We ran r2SCAN-D4/SMD//B3LYP-D4 on S(O)$_2$(OH)(OOH) + GeH(SiH$_3$)$_3$ → H$_2$SO$_4$ + GeH(SiH$_3$)$_2$(OSiH$_3$) (in water) (1 M in pure H2O, no dissociation, no explicit solvent waters) (remark: checked against only a few measurements) and found that its ΔG of reaction (25 °C) is -414.9 kJ mol⁻¹.